Crystal, Space group, Case, Method, Remark, E_surf [J/m^2], lab value
Zn3CdMgO5 (101), "P21/c, #14", -, r²SCAN, -, 0.94, -
MgAl2SnN4, I-4, (100) surface, r²SCAN, -, 3.03, -
ReBa2RbO6 (001), "P21/c, #14", -, r²SCAN, -, 0.55, -
TiBi2O5 (010), "P1, #1", -, r²SCAN, -, 0.66, -
Na (110), "Im-3m, #229", -, r²SCAN, -, 0.23, "Na (bcc, Im-3m): mean surface energy 0.273 J/m² (polycrystal, ultrasonic measurement)"
AlSc3O6 (21-34), "R-3, #148", -, r²SCAN, -, 1.51, -
Al4TiSc (111), "F-43m, #216", -, r²SCAN, -, 1.37, -
HfZr2, P6/mmm, (0001) surface, r²SCAN, -, 2.11, -
Al3ScC3 (001), "Pnma, #62", -, r2SCAN+rVV10, -, 2.13, -
chalcopyrite ZnSiAs2 (101), -, -, r²SCAN, -, 0.85, -
LiAg2VO4, I-42m, (213) surface, r²SCAN, -, 0.62, -
Be2GeSiAs4 (114), "I-4, #82", -, r²SCAN, may be polar, 1.06, -
sulvanite-type TaCu3Se4 (100), -, -, r²SCAN, -, 0.45, -
TaCu3O4 (100), "C2/c, #15", -, r2SCAN+U+rVV10, may be polar, 1.05, -
Al4NiErGe2 (10-14), "R-3m, #166", non-spin-polarized, LDA, -, 1.15, -
As4Se3S3 (401), "Cm, #8", -, r2SCAN+rVV10, -, 0.20, -
Cd2SiSeF6, I-42d, (110) surface, r²SCAN, -, 0.33, -
Ni3MgLi2O8 (100), "P4332, #212", "different cut, spin-unpolarized", r²SCAN, may be polar, 1.56, -
CoYSi2 (111), "Cmcm, #63", non-spin-polarized, r²SCAN, -, 1.63, -
NiAs-type SnCu (11-22), -, -, r²SCAN, -, 0.78, -
MoAs (10-11), "P-6m2, #187", -, r²SCAN, -, 1.60, -
PtCoP (111), "P4/nmm, #129", non-spin-polarized, r²SCAN, -, 1.40, -
Lu3As5O12, R3, (10-10) surface, r²SCAN, -, 0.74, -
Mg9W12O2H2S24Br16 (0001), "P3, #143", -, r²SCAN, -, 0.02, -
ZrTe4 (110), "P4/mcc, #124", -, r2SCAN+rVV10, -, 0.28, -
ZnCo2Fe (331), "Fm-3m, #225", -, r²SCAN, -, 2.31, -
Al4SrO7 (111), "C2/c, #15", -, r²SCAN, -, 1.28, -
Pd4LaBaGeSi3 (10-2), "P21/m, #11", -, GGA-PBEsol, -, 1.15, -
Ga2Ti6O (100), "Fm-3m, #225", -, r²SCAN, may be polar, 1.94, -
Rh2YB2 (111), "Fddd, #70", -, r²SCAN, -, 1.70, -
NbWC2, P63/mmc, (10-11) surface, r²SCAN, -, 2.42, -
Pd2RuLa3Li3 (11-21), "P-62m, #189", -, r2SCAN+rVV10, -, 0.95, -